Simulation summary

[rigid-ion Morse (force field)] Sr₂CaTi₂O₇ (I4mm, No. 107): elastic tensor component C44 = 65.20 GPa
[SevenNet-l3i5 (machine-learned potential)] Pb₃STe₂ (P3̄m1, No. 164): elastic tensor component C44 = 32.75 GPa, ν (Hill average) = 0.284, isotropic aggregate V_P = 2.987 km s⁻¹, transverse sound velocity v_t of the polycrystalline aggregate = 1.641 km s⁻¹, Debye temperature from elastic constants = 170.7 K
[SevenNet-0 (machine-learned potential)] Ce₂ZrS₆ (P3̄m1, No. 164): elastic tensor component C44 = 26.63 GPa, ν (Hill average) = 0.387, isotropic aggregate V_P = 4.802 km s⁻¹, transverse sound velocity v_t of the polycrystalline aggregate = 2.064 km s⁻¹, Debye temperature from elastic constants = 245.5 K
[MACE-MPA-0+D3(BJ) (machine-learned potential)] ordered Ga₀.₈Al₀.₂Sb (I4̄m2, No. 119): elastic tensor component C44 = 37.36 GPa, ν (Hill average) = 0.300, Vickers hardness (empirical model) = 3.894 GPa, isotropic aggregate V_P = 4.130 km s⁻¹, transverse sound velocity v_t of the polycrystalline aggregate = 2.209 km s⁻¹, Debye temperature from elastic constants = 239.8 K
[PET-OMat-S+D3(BJ) (machine-learned potential)] 3R-indium(II) selenide: elastic tensor component C44 = 10.41 GPa, ν (Hill average) = 0.276
[MACE-MPA-0 (machine-learned potential)] SrAl2NbO6 (P-3m1): elastic tensor component C44 = 97.13 GPa
[PET-MAD-S 1.6 (machine-learned potential)] ordered MoGe₀.₇₅Sn₀.₂₅ (R3m, No. 160): elastic tensor component C44 = 36.91 GPa, ν (Hill average) = 0.378, isotropic aggregate V_P = 4.518 km s⁻¹, transverse sound velocity v_t of the polycrystalline aggregate = 2.004 km s⁻¹, Debye temperature from elastic constants = 258.0 K
[MACE-MPA-0 (machine-learned potential)] Ba3ZrHf2O9 (P-3m1): elastic tensor component C44 = 98.66 GPa
[DFT-LDA] ReAu₂Cl₆ (R3̄, No. 148) (remark: not the ground state; doubtful): elastic tensor component C44 = 8.88 GPa, ν (Hill average) = 0.430
[MACE-MPA-0 (machine-learned potential)] RhNiAl₂ (P4/mmm, No. 123): elastic tensor component C44 = 107.9 GPa, ν (Hill average) = 0.295, isotropic aggregate V_P = 6.526 km s⁻¹, transverse sound velocity v_t of the polycrystalline aggregate = 3.521 km s⁻¹, Debye temperature from elastic constants = 500.2 K
[PET-OMat-S (machine-learned potential)] Ag₂CuSn (P3m1, No. 156): elastic tensor component C44 = 10.99 GPa, ν (Hill average) = 0.439, isotropic aggregate V_P = 3.152 km s⁻¹, transverse sound velocity v_t of the polycrystalline aggregate = 1.039 km s⁻¹, Debye temperature from elastic constants = 132.8 K
[PET-OMAD-S (machine-learned potential)] InAl₂P₃ (P3m1, No. 156): elastic tensor component C44 = 31.61 GPa, ν (Hill average) = 0.293, Vickers hardness (empirical model) = 5.497 GPa, isotropic aggregate V_P = 6.152 km s⁻¹, transverse sound velocity v_t of the polycrystalline aggregate = 3.327 km s⁻¹, Debye temperature from elastic constants = 394.4 K
[MACE-MPA-0 (machine-learned potential)] ordered Pb₂AlTa₀.₅Nb₀.₅O₆ (I4/mmm, No. 139): elastic tensor component C44 = 101.7 GPa
[SevenNet-0 (machine-learned potential)] TlIn3Sb4 (P3m1): elastic tensor component C44 = 9.58 GPa
[r²SCAN] In₃As₂Sb (P3m1, No. 156): elastic tensor component C44 = 22.87 GPa, ν (Hill average) = 0.285, Vickers hardness (empirical model) = 3.886 GPa, isotropic aggregate V_P = 3.928 km s⁻¹, transverse sound velocity v_t of the polycrystalline aggregate = 2.153 km s⁻¹, Debye temperature from elastic constants = 228.2 K
[PET-OMAD-S (machine-learned potential)] AgLiCu₂Te₂ (P3̄m1, No. 164): elastic tensor component C44 = 10.44 GPa, ν (Hill average) = 0.392, isotropic aggregate V_P = 3.248 km s⁻¹, transverse sound velocity v_t of the polycrystalline aggregate = 1.368 km s⁻¹, Debye temperature from elastic constants = 173.3 K